Calculated properties

## CoCu$_2$Al$_3$ (space group P4/mmm)
DFT (PBE) results
remark: doubtful: it includes the strain energy of another functional's geometry
formation energy per atom: -0.32 eV/atom

## MgHfAs2 (space group R-3m)
PET-OMAD-S (machine-learned potential) results
stiffness matrix element C44: 43.49 GPa
Poisson's ratio (Voigt–Reuss–Hill average): 0.277
polycrystalline longitudinal sound velocity: 4.277 km/s
transverse sound velocity v$_t$ of the polycrystalline aggregate: 2.375 km/s
Debye temperature from elastic constants: 289.6 K

## ordered PtGe$_{0.25}$Si$_{0.75}$ (space group Pm), (001) plane strained biaxially by -1%
DFT (PBE) results
d$_{max}$ from Pt to its first coordination shell: 3.041 Å
ε$_⊥$ (normal to the (001) plane): 1.015 %

## LaZnPO (space group P4/nmm)
DFT-LDA results
m$_e$*: 0.24 m0

## fluorite-type cobalt disilicide, at 2 GPa
DFT-LDA results
average DOS within approximately ±0.2 eV of the Fermi level: 0.339 states/eV per atom
average electron speed at the Fermi level: 7.506 10⁵ m/s

## ordered TlGaS$_{0.5}$Se$_{1.5}$, 2D slab
DFT (PBEsol) results
formation energy per atom: -0.33 eV/atom

## Mn$_2$NiAuSb$_2$ (space group R3m), at 4 GPa
DFT (PBEsol) results
theoretical band-gap energy: 0.00 eV

## PNbS$_4$ (space group I$\bar{4}$), (001) plane strained biaxially by -2%
DFT (r2SCAN) results
lowest zone-center optical phonon frequency (negative if imaginary): 113.2 1/cm